Calculations on isolated Mn atom on free-standing monolayer h-BN with a tetravacancy (one N and its 3 neighbours removed) whose 6 rim sites are occupied by O (adatom at its binding site) with r2SCAN+rVV10 yield a Bader charge of Mn of 0.09 e, a Hirshfeld moment of Mn of 5.01 μB, a net spin moment of 5 μB, a shortest Mn-O distance of 3.40 Å and a shortest Mn-B distance of 3.68 Å.
With r²SCAN, we obtain for Si3Ge (P-4m2) with Bi on 6.25% of the Ge sites (7.5×10²⁰ cm⁻³) (ordered alloy, periodic array of neutral dopants, at the undoped r2SCAN lattice, no spin-orbit coupling) (remark: not checked against measurements) a Fermi level above the conduction band edge (undoped host with as many electrons in rigid bands) of 0.403 eV and a density of states at the Fermi level (undoped host with as many electrons in rigid bands) of 4.2e+21 per eV per cm³.
Calculations on the reaction As2(g) → As2* (adsorption of a growth species) on clean (2×4)-reconstructed (001) surface of InP with mixed dimers (2.77 nm² surface cell) with RPBE//r2SCAN+rVV10 (remark: not checked against measurements; a bond of the slab itself opens) yield an adsorption energy (negative if bound) of -1.96 eV.
Calculations on the gas-phase dissociative electron attachment e⁻ + SiH2Et2 → SiH2Et⁻ + C2H5 with ωB97M-V//ωB97X-D3(BJ) (remark: not checked against measurements) yield a thermochemical threshold energy at 0 K of 2.42 eV.
With ωB97M-V//ωB97X-D3(BJ), we obtain for the gas-phase dissociation SeH(vinyl)⁻ → Se(vinyl)⁻ + H (remark: not checked against measurements; the ion is at best metastable) a dissociation energy at 0 K of 0.26 eV.
With DLPNO-CCSD(T)/CBS//B3LYP-D4 plus ωB97M-V/SMD solvation, we obtain for the aqueous cleavage of the Al-O bond of Al(OH)2(H2O)-OSi(OH)3 (a cluster model of a silicate of Al) by HCl (3 further explicit waters, etchant at 1 mol/L, its parts already together, a path on which the metal first binds the new group) (remark: this method missed its lab check; includes the metal's uptake of water; the metal may hold too few waters; forms with a further bridge, which can be much lower, were left out) a Gibbs energy of the product complex relative to the separated reactants (25 °C) of -9.6 kJ/mol.
Calculations on the reaction O-Hf(NEt2)3* + H2O + H2O → O-Hf(NEt2)2(OH)* + HNEt2 + H2O (co-reactant's ligand exchange; following O-H* + Hf(NEt2)4 → O-Hf(NEt2)3* + HNEt2; the grafted Hf is bonded to one O and one OH of the surface) on silanol-terminated SiO<sub>2</sub>(101) in the α-cristobalite structure, α<sub>OH</sub> = 4.9 OH/nm² (single silanols only) (1.63 nm² surface cell) with r2SCAN+rVV10 (remark: other bonds change too) yield a zero-point correction to the reaction energy (from the separated reactants to the separated products) of 0.13 eV.
With transition-state theory on ωB97M-V//r2SCAN+rVV10, we obtain for the reaction O-H* + MoO2Cl2 → O-MoO2Cl* + HCl at a full inhibitor layer of pivalic acid (bound by tBuCOOH + OH* → C5H9O2* + H2O; 3.6 per nm²), less one molecule per cell, on amorphous Al<sub>2</sub>O<sub>3</sub> surface bearing 7.2 OH groups per nm² (10 Pa gas pressure, 1.11 nm² cell) (remark: not checked against measurements; from a constrained structure, not a true saddle; one patch of a glass that a learned potential made; the slab has a lower form; the true top may be higher; with estimated vibrations) a Arrhenius activation energy of the reaction from the adsorbed state (400 °C) of 1.16 eV, a log10 of the rate constant of the reaction from the adsorbed state in s⁻¹ (400 °C) of 4.5 and a log10 of the reaction probability per collision (400 °C) of -5.5.
With TASK, we obtain for an As dangling bond (backed by one As, one Ga and one In) with added F near the interface of Al2O3 on As-terminated In0.5Ga0.5As(001) (1.3 Å into the In0.5Ga0.5As from interface 2, the lower As-terminated (001) face of In0.5Ga0.5As against Al2O3) (remark: one site in one model; one charge is only metastable; a lower structure may be missing; the passivant doesn't stay bonded at the defect; the defect moves or rebonds away from this site; a nearby site is lower; a lower state of another sort isn't counted; the same calculation in HSE06 missed its lab check) a transition level above valence band of In0.5Ga0.5As (0/-1) of -0.57 eV.
With transition-state theory with Eckart tunneling on PW6B95-D3(BJ)//ωB97X-D3(BJ), we obtain for the gas-phase oxidative addition RhCp + Si2H6 → Rh(SiH3)2Cp (remark: the same calculation in ωB97M-V missed its lab check on rates; in ωB97M-V at 300 °C it's limited by collisions, so only an upper bound; needs a change of spin, so may be far slower; overstated, as the saddle lies below the reactants; may be far slower at low pressure; a path in another spin may be far faster) a log10 of the rate constant in cm³ molecule⁻¹ s⁻¹ (100 °C, triplet path, high-pressure limit) of -9.5, a log10 of the rate constant in cm³ molecule⁻¹ s⁻¹ (200 °C, triplet path, high-pressure limit) of -9.4, a log10 of the rate constant in cm³ molecule⁻¹ s⁻¹ (300 °C, triplet path, high-pressure limit) of -9.4 and a log10 of the rate constant in cm³ molecule⁻¹ s⁻¹ (400 °C, triplet path, high-pressure limit) of -9.4.
Calculations on an isolated slab with 6 metal-atom layers built from bulk P42/nmc ZrO<sub>2</sub> in the (001) orientation (3 adsorbed H<sub>2</sub>O per face per 26 Å² surface unit cell, indices based on a 3.6 × 3.6 × 5.2 Å unit cell) with r2SCAN+rVV10 (remark: not checked against measurements; the film left that phase as it relaxed, and what it became depends on the search; some molecules are loosely bound and turn easily; sensitive to the arrangement of H) yield a magnitude of the difference between its faces' vacuum levels of 0.20 eV.
With HSE06+rVV10 on r2SCAN+rVV10 geometries, we obtain for single Al atom on free-standing monolayer 1H-MoS<sub>2</sub> with one S of the top layer substituted by O (remark: not checked against measurements) a barrier to pass through the sheet from where it lands (from above) of 3.90 eV and a barrier to pass through the sheet from where it lands (from below) of 3.13 eV.
Calculations on an In atom (bonded to 6 O; 3.86 Å from the defect) at an O vacancy (charge +2; the missing O was bonded to 3 In; nearest metals In at 1.7 Å, In at 2.3 Å, In at 2.4 Å, In at 3.1 Å and In at 3.3 Å) in amorphous InGaZnO_x (In/Ga/Zn molar ratio 10/1/1) with LAK on r2SCAN geometries (remark: such values missed their lab check, which had only other elements; a learned potential made the glass; includes a lasting rearrangement of the glass; the sign means little, as η is near 1) yield a quadrupole coupling C_Q of ¹¹⁵In of -170 MHz.
With GGA-PBEsol, we obtain for Ce-doped orthorhombic Pbcn HfO<sub>2</sub> with 9.38% of cation sites doped (cell and ions relaxed to zero stress, single Hf<sub>29</sub>Ce<sub>3</sub>O<sub>64</sub> SQS cell) a shortest edge of the pseudocubic cell of 4.964 Å, a middle edge of the pseudocubic cell of 5.220 Å and a longest edge of the pseudocubic cell of 5.693 Å.
With LAK on r2SCAN geometries, we obtain for an In atom (bonded to 5 O; 3.19 Å from the defect) at interstitial H (charge -1; as H on metal; nearest metals Ga at 1.6 Å, Ga at 2.1 Å, Ga at 3.1 Å, In at 3.2 Å and In at 3.2 Å) in amorphous InGaZnO_x (In/Ga/Zn molar ratio 3/1/1) (remark: such values missed their lab check, which had only other elements; a learned potential made the glass; usually not the lowest form at this charge) a quadrupole coupling C_Q of ¹¹⁵In of 306 MHz.
With r2SCAN+rVV10, we obtain for the reaction Si-CH3 + H2 → Si-H + CH4 of one molecule with one Si-CH3 bond in methyl-terminated OSG (SiCOH) with Me/Si = 1.0 (Si<sub>22</sub>C<sub>22</sub>O<sub>33</sub>H<sub>66</sub> cell) (after reaction at a single typical site (originally: bond length 1.84 Å, attacked Si with 3 O and 1 C neighbors, departing C with 3 H and 1 Si at 111°, 111° and 111° to the bond)) (remark: the glass is a bond-switching model) a distance from the attacked Si to the molecule's attacking H of 1.47 Å.